Within LAK ΔSCF on r2SCAN geometries, a Ga atom (with a share of the trapped electrons; neighbours O at 1.89, 1.90 and 1.95 Å; nearest metal Zn at 2.42 Å; 1.75 Å from the defect) at an O vacancy (charge 0; the missing O was bonded to 1 In, 1 Ga and 1 Zn; nearest metals Zn at 1.7 Å, Ga at 1.7 Å, In at 2.5 Å, Ga at 2.6 Å and In at 2.9 Å) in amorphous form of InGaZnO4 (remark: not checked against measurements; a learned potential made the glass; includes a lasting rearrangement of the glass) is found to have a Ga 2p core-level binding energy shift relative to the Ga average in the defect-free film of -0.96 eV.